Calculations on OC(O)CHCO(a) → CHC(O)O(a) + CO(a) on the rhodium (100) surface with harmonic transition-state theory on optB88-vdW//rev-vdW-DF2 (remark: the same calculation in rev-vdW-DF2 missed its lab check on barriers) yield a log10 of the forward rate constant in s⁻¹ (200 °C) of 6.0, a log10 of the forward rate constant in s⁻¹ (300 °C) of 7.5, a log10 of the forward rate constant in s⁻¹ (400 °C) of 8.6 and a log10 of the backward rate constant in s⁻¹ (300 °C, per site at unit coverages) of 1.4.
With harmonic transition-state theory on rev-vdW-DF2, we obtain for the surface step MoCl₄* + H* → MoCl₃* + HCl* on Si-terminated tetragonal MoSi₂(112) with 7.3 H per nm² already adsorbed (1.24 nm² surface supercell) (remark: this method missed its lab check on clean surfaces' barriers; the barrier may be too high, as the path starts above the reactants' lowest state; the surface itself rearranges; the layer rearranges into a higher form than its reference, and a lower one may exist; the barrier may be too low, as DFT didn't follow the whole path; only an estimate, as no saddle converged; may be too fast, as any rise to the separated fragments isn't counted) a log10 of the forward rate constant in s⁻¹ (200 °C, per site at unit coverages) of -2.0, a log10 of the forward rate constant in s⁻¹ (300 °C, per site at unit coverages) of 0.8 and a log10 of the forward rate constant in s⁻¹ (400 °C, per site at unit coverages) of 2.7.
Calculations on the elementary reaction Mo(C₆H₆)(CO)₃(ads) → Mo(cyclo[CCHCHCHCHCH])(CO)₃(ads) + H(ads) on Mo(110) bearing 9.1 pre-adsorbed CO per nm² (1.75 nm² surface supercell) with harmonic transition-state theory on r2SCAN+rVV10//rev-vdW-DF2 (remark: the same calculation in rev-vdW-DF2 missed its lab check on clean surfaces' barriers; the barrier may be too high, as the path starts above the reactants' lowest state; may be too fast, as any rise to the separated fragments isn't counted) yield a log10 of the forward rate constant in s⁻¹ (200 °C) of -15.8, a log10 of the forward rate constant in s⁻¹ (300 °C) of -10.5 and a log10 of the forward rate constant in s⁻¹ (400 °C) of -6.8.
Calculations on the reaction CH3OH* → CH3* + OH* on Si/Ti-terminated Ti5Si3(0001) with harmonic transition-state theory on r2SCAN+rVV10//rev-vdW-DF2 (remark: the same calculation in rev-vdW-DF2 missed its lab check on barriers; run without spin, with rev-vdW-DF2's change with spin added; the program warned about an electronic state) yield a log10 of the forward rate constant in s⁻¹ (200 °C) of 5.6, a log10 of the forward rate constant in s⁻¹ (300 °C) of 6.9, a log10 of the forward rate constant in s⁻¹ (400 °C) of 7.8, a log10 of the backward rate constant in s⁻¹ (300 °C, per site at unit coverages) of -22.4 and a log10 of the reaction probability per collision from the gas (300 °C) of -0.1.
Calculations on the reaction IrCp(CO)2* → IrCp(CO)* + CO* on Ir(111) precovered with 7.4 O per nm² (1.61 nm² surface supercell) with harmonic transition-state theory on rev-vdW-DF2 (remark: this method missed its lab check on clean surfaces' barriers; may be too fast, as any rise to the separated fragments isn't counted) yield a log10 of the forward rate constant in s⁻¹ (200 °C) of 11.5, a log10 of the forward rate constant in s⁻¹ (300 °C) of 11.6, a log10 of the forward rate constant in s⁻¹ (400 °C) of 11.7 and a log10 of the reaction probability per collision from the gas (300 °C, if the layer doesn't block it) of 0.0.
With harmonic transition-state theory on rev-vdW-DF2, we obtain for the surface reaction CHCHC(CC)CC_ads → CCHC(CC)CC_ads + H_ads on RuAl(110), Al/Ru termination (remark: this method missed its lab check on barriers) a log10 of the forward rate constant in s⁻¹ (200 °C) of 11.1, a log10 of the forward rate constant in s⁻¹ (300 °C) of 11.6, a log10 of the forward rate constant in s⁻¹ (400 °C) of 11.9 and a log10 of the backward rate constant in s⁻¹ (300 °C, per site at unit coverages) of 8.4.
With harmonic transition-state theory on rev-vdW-DF2, we obtain for the SiH₃SiH₂SiH₂* fragmentation step giving SiH₃SiH₂* + SiH₂* on a CoSi₂(110) slab with an Co/Si mixed termination (remark: this method missed its lab check on barriers; a bond is so stretched that an adsorbate may be little more than its pieces; the barrier may be far too high, as the path may not begin at the reactant's lowest pose) a log10 of the forward rate constant in s⁻¹ (200 °C) of 4.9, a log10 of the forward rate constant in s⁻¹ (300 °C) of 6.3, a log10 of the forward rate constant in s⁻¹ (400 °C) of 7.3 and a log10 of the backward rate constant in s⁻¹ (300 °C, per site at unit coverages) of 3.2.
Calculations on the reaction AlCl3* → AlCl2* + Cl* on Al-terminated θ-CuAl2(001) precovered with 3.8 (Cp) per nm² (1.83 nm² surface supercell) with harmonic transition-state theory on r2SCAN+rVV10//rev-vdW-DF2 (remark: the same calculation in rev-vdW-DF2 missed its lab check on clean surfaces' barriers; the surface itself rearranges; the layer rearranges into a higher form than its reference, and a lower one may exist; the search may have missed a lower arrangement of the layer; only an estimate, as no saddle converged; may be too fast, as any rise to the separated fragments isn't counted) yield a log10 of the forward rate constant in s⁻¹ (200 °C) of -4.4, a log10 of the forward rate constant in s⁻¹ (300 °C) of -1.6 and a log10 of the forward rate constant in s⁻¹ (400 °C) of 0.4.
With harmonic transition-state theory on optB88-vdW//rev-vdW-DF2, we obtain for the reaction Hf(N(CH3)2)4(NH3)* → Hf(N(CH3)2)4(NH2)* + H* on Hf/N-terminated HfN(100) (remark: the same calculation in rev-vdW-DF2 missed its lab check on barriers; further bonds break past the saddle) a log10 of the forward rate constant in s⁻¹ (200 °C) of -0.8, a log10 of the forward rate constant in s⁻¹ (300 °C) of 1.6, a log10 of the forward rate constant in s⁻¹ (400 °C) of 3.3 and a log10 of the backward rate constant in s⁻¹ (300 °C, per site at unit coverages) of -17.4.
With harmonic transition-state theory on optB88-vdW//rev-vdW-DF2, we obtain for the elementary step cyclo[CH(SiI)CHCHCHCH]* → (Cp)* + SiI* on Si/Ti-terminated (131) C54-TiSi₂ in the a < b < c axis convention (remark: the same calculation in rev-vdW-DF2 missed its lab check on barriers) a log10 of the forward rate constant in s⁻¹ (200 °C) of 5.7, a log10 of the forward rate constant in s⁻¹ (300 °C) of 7.1, a log10 of the forward rate constant in s⁻¹ (400 °C) of 8.1 and a log10 of the backward rate constant in s⁻¹ (300 °C, per site at unit coverages) of -5.5.
Calculations on the reaction Co(CH₂CHCH₂)(CO)₃* + O* → Co(CO)₃* + CH₂CHCH₂O* on the Co(0001) surface with harmonic transition-state theory on rev-vdW-DF2 (remark: this method missed its lab check on barriers; a ligand is bound by another atom than usual; only an estimate, as no saddle converged) yield a log10 of the forward rate constant in s⁻¹ (200 °C, per site at unit coverages) of -3.2, a log10 of the forward rate constant in s⁻¹ (300 °C, per site at unit coverages) of -0.3, a log10 of the forward rate constant in s⁻¹ (400 °C, per site at unit coverages) of 1.7 and a log10 of the backward rate constant in s⁻¹ (300 °C, per site at unit coverages) of 2.0.
Calculations on the reaction Al(C2H5)3* → Al(C2H5)2* + C2H5* on Al/Sc-terminated Al3Sc(111) precovered with 6.9 Cl per nm² (1.16 nm² cell) with harmonic transition-state theory on RPBE//rev-vdW-DF2 (remark: the layer rearranges into a higher form than its reference, and a lower one may exist; may be too fast, as any rise to the separated fragments isn't counted; the reactant is unbound in this method, so this means little) yield a log10 of the forward rate constant in s⁻¹ (200 °C) of -5.9, a log10 of the forward rate constant in s⁻¹ (300 °C) of -3.1 and a log10 of the forward rate constant in s⁻¹ (400 °C) of -1.1.